Computed values

the reaction SiH3N(C(CH3)(NCH3))(CH3)* → Me-amd* + SiH3* on Co/Si-terminated CoSi2(110) (Me-amd: N,N'-dimethylacetamidinate) was studied in harmonic transition-state theory on rev-vdW-DF2 (remark: this method missed its lab check on barriers; it probably has a faster way to split; DFT didn't follow the whole path), where its log10 k_fwd (s⁻¹) at 200 °C equals 11.4, its log10 k_fwd (s⁻¹) at 300 °C equals 11.6, its log10 k_fwd (s⁻¹) at 400 °C equals 11.7, its 300 °C reverse rate constant per site at unit coverages, log10(k/s⁻¹) equals -2.8 and its base-10 logarithm of the reactive sticking coefficient at 300 °C equals -0.2.

Within harmonic transition-state theory on rev-vdW-DF2, the H-transfer step from adsorbed CHCCHCCHO to the Rh(100) surface, CHCCHCCHO* → CHCCHCCO* + H* (remark: this method missed its lab check on barriers) is found to have a log10 k_fwd (s⁻¹) at 200 °C of 5.8, a log10 k_fwd (s⁻¹) at 300 °C of 7.2, a log10 k_fwd (s⁻¹) at 400 °C of 8.3 and a 300 °C reverse rate constant per site at unit coverages, log10(k/s⁻¹) of 5.2.

Within harmonic transition-state theory on optB88-vdW//rev-vdW-DF2, Co(CH2CHCH2)(CO)3* ⟶ Co(CO)3* + CH2CHCH2* on Co/Si-terminated CoSi(100) with an H areal density of 15.4 atoms per nm² (slab cell with a surface area of 1.56 nm²) (remark: the same calculation in rev-vdW-DF2 missed its lab check on clean surfaces' barriers; an adsorbed state may be short-lived; DFT didn't follow the whole path; may be too fast, as any rise to the separated fragments isn't counted) is found to have a log10 k_fwd (s⁻¹) at 200 °C of 5.9, a log10 k_fwd (s⁻¹) at 300 °C of 7.3 and a log10 k_fwd (s⁻¹) at 400 °C of 8.2.

Within harmonic transition-state theory on r2SCAN+rVV10//rev-vdW-DF2, CH3CH2OH* dissociation to CH3CH2O* + H* on C6H6/Mo(110) with 1.7 C6H6 species/nm² (slab cell with a surface area of 1.75 nm²) (remark: the same calculation in rev-vdW-DF2 missed its lab check on clean surfaces' barriers) is found to have a log10 k_fwd (s⁻¹) at 200 °C of 13.0, a log10 k_fwd (s⁻¹) at 300 °C of 13.1, a log10 k_fwd (s⁻¹) at 400 °C of 13.1 and a 300 °C reverse rate constant per site at unit coverages, log10(k/s⁻¹) of -3.4.

Within harmonic transition-state theory on optB88-vdW//rev-vdW-DF2, SiHN(CH3)2* → N(CH3)2* + SiH* on Si/Ti-terminated Ti5Si3(0001) (remark: the same calculation in rev-vdW-DF2 missed its lab check on barriers; the program warned about an electronic state) is found to have a log10 k_fwd (s⁻¹) at 200 °C of 3.7, a log10 k_fwd (s⁻¹) at 300 °C of 5.5, a log10 k_fwd (s⁻¹) at 400 °C of 6.7 and a 300 °C reverse rate constant per site at unit coverages, log10(k/s⁻¹) of 5.2.

Within harmonic transition-state theory on optB88-vdW//rev-vdW-DF2, the reaction Cu(P(CH3)3)(Cp)* → Cu(Cp)* + P(CH3)3* on Al-terminated θ-CuAl2(001) precovered with 15.9 Al per nm² (slab cell with a surface area of 1.83 nm²) (remark: the same calculation in rev-vdW-DF2 missed its lab check on clean surfaces' barriers; an adsorbed state may be short-lived; may be too fast, as any rise to the separated fragments isn't counted) is found to have a log10 k_fwd (s⁻¹) at 200 °C of 8.9, a log10 k_fwd (s⁻¹) at 300 °C of 9.6 and a log10 k_fwd (s⁻¹) at 400 °C of 10.1.

the reaction SiBr2N(CH3)2* → N(CH3)2* + SiBr2* on Mo/Si-terminated tetragonal MoSi2(110) was studied in harmonic transition-state theory on RPBE//rev-vdW-DF2, where its log10 k_fwd (s⁻¹) at 200 °C equals -0.8, its log10 k_fwd (s⁻¹) at 300 °C equals 1.6, its log10 k_fwd (s⁻¹) at 400 °C equals 3.3 and its 300 °C reverse rate constant per site at unit coverages, log10(k/s⁻¹) equals 0.4.

the elementary step H2O* → OH* + H* on the Ru(0001) surface precovered by 1.9 chd nm⁻² (1.59 nm² cell, chd: 1,3-cyclohexadiene) was studied in harmonic transition-state theory on rev-vdW-DF2 (remark: this method missed its lab check on clean surfaces' barriers), where its log10 k_fwd (s⁻¹) at 200 °C equals 8.2, its log10 k_fwd (s⁻¹) at 300 °C equals 9.0, its log10 k_fwd (s⁻¹) at 400 °C equals 9.6 and its 300 °C reverse rate constant per site at unit coverages, log10(k/s⁻¹) equals 3.5.